DFT results

With DFT (r2SCAN), we obtain for the barium calcium hafnium oxide BaCaHf2O6 (space group Pmc21) a volume of 14 Å³ per atom. As measured, Cd (α) has a formation enthalpy of -0.14 kcal/mol (298 K, relative to γ-Cd). With DFT (r2SCAN), we obtain for hcp Cd an energy of formation of 0.0 eV per atom. Calculations on NaTl2MnF6 (space group I4/mmm) with r²SCAN+U (remark: the magnetic order is undecided) yield a largest atomic moment of 3.30 μB, a magnetisation of 0.31 T and a lead of parallel spins over the best other order of 0.0 meV per magnetic atom. Calculations on RbAuBr3Cl (space group Pc) with r²SCAN+rVV10 yield a volume of 31 Å³ per atom. Calculations on the vanadium oxide V8O (space group P42/mnm) with a learned potential, quasi-harmonic to first order, on a structure that the potential relaxed and DFT didn't yield a thermal expansion along c at 300 K by a learned potential of 4.6 10⁻⁶/K. Calculations on Hg2SiO4 (space group I41/a) with an optimally tuned hybrid (PBE-based) yield a tuned share of exact exchange at short range of 29.4 % and a spread of the Wannier function that it's tuned on of 0.93 Å². Calculations on RbZr4Br5 (space group P21/m) with DFT (r2SCAN) yield a volume of 30 Å³ per atom. Calculations on Zn(OH)2 (space group Cm) with r²SCAN+rVV10 yield a net moment of 0.0 μB per atom.